First-principles data

[LAK on r2SCAN geometries] amorphous InGaZnO₄ quenched at 270 K/ps, Ga atom (bonded to 4 O; 3.55 Å from the defect) at an O vacancy (charge 0; the missing O was bonded to 2 In, 1 Ga and 1 Zn; nearest metals Zn at 1.8 Å, In at 1.9 Å, In at 2.7 Å, Ga at 3.3 Å and Ga at 3.5 Å) (remark: such values missed their lab check; a learned potential made the glass; includes a lasting rearrangement of the glass): ⁷¹Ga C_Q = -8.8 MHz
[r2SCAN meta-GGA] Ga₂O₃ in the amorphous phase, Ga atom (bonded to 4 O; 3.40 Å from the defect) at an O vacancy (charge +2; the missing O was bonded to 3 Ga; nearest metals Ga at 2.1 Å, Ga at 2.1 Å, Ga at 2.3 Å, Ga at 2.7 Å and Ga at 3.1 Å) (remark: such values missed their lab check; a learned potential made the glass): ⁷¹Ga C_Q = -24.2 MHz, EFG asymmetry parameter η = 0.32